First-principles data

IrSn2 [Fm-3m] | DFT-r2SCAN | average atomic basin volume of iridium from Bader analysis 24.4 Å³ | average atomic basin volume of tin from Bader analysis 20.1 Å³